a-InGaZnO (In:Ga:Zn = 10:1:1) with one O atom replaced by N, at an O site originally bonded to In at 2.09 Å, In at 2.15 Å, In at 2.18 Å by HSE06 (relaxed in HSE06) (remark: a learned potential made the glass; not checked against measurements, and a related check on crystals missed; the RPA puts such levels lower in energy; one site in one model) -> transition level below conduction band (+1/-1) 0.44 eV
intermediate of the gas-phase oxidative addition CoCp(CO) + Si2H6 → Co(SiH3)2Cp(CO), triplet, with both the old and the new bonds by r²SCAN-D4//ωB97X-D3(BJ) (remark: not checked against measurements) -> enthalpy at 298 K relative to the separated reactants -47.2 kJ/mol